Simulation summary

formula & space group & case & theory & calculated bandgap energy [eV] \\
\hline
orthorhombic SnGaCu₆ & Pmm2, No. 25 & (001)-plane biaxial strain: -0.8% & PBEsol & 0.00 \\
tetragonal NbInO₄ & I-4m2, No. 119 & with the lattice vectors of ScNbO₄ & PBEsol0 & 3.94 \\
monoclinic ordered GeS₀.₁₂₅Se₀.₅Te₀.₃₇₅ & Pm, No. 6 & - & rev-vdW-DF2 & 0.41 \\
orthorhombic Zr₃GeO₈ & Pmmm, No. 47 & +3% strain along [010], no Poisson relaxation & LAK & 1.76 \\
orthorhombic ordered ZrNCl₀.₅Br₀.₅ & Pmm2, No. 25 & (001)-plane biaxial strain: +0.8% & HSE06@PBE & 3.04 \\
orthorhombic InPd₂Sb & Pmma, No. 51 & - & r2SCAN & 0.00 \\
LaScAl2O6 & P-3m1 & - & r2SCAN & 4.00 \\
GaInS₃ & - & 2D sheet & HSE03 & 1.59 \\